Computed values

amorphous InGaZnO4 cooled from the melt at 270 K/ps, O atom (bonded to 1 In, 2 Ga and 1 Zn at 1.82 to 2.21 Å), no defects, quench #7
functional: HSE06 on r2SCAN geometries
remark: such values missed their lab check; a learned potential made the glass
NQCC C_Q for ¹⁷O: 3.66 MHz